Crystal  System  Theory  Remark  Harmonic wavenumber (intensity-weighted mean) [cm-1]
α-quartz SiO2(0001) with a geminal silanol density of 9.7 nm⁻²  band of the symmetric Si-O stretch of OH bonded to Si (2 modes per cell) at the reacting site before the step O-H* + HfCl4 → O-HfCl3* + HCl, lateral cell size 1.4 nm²  rev-vdW-DF2  such values missed their lab check in r2SCAN+rVV10; less sure, as it couples to atoms that were held  855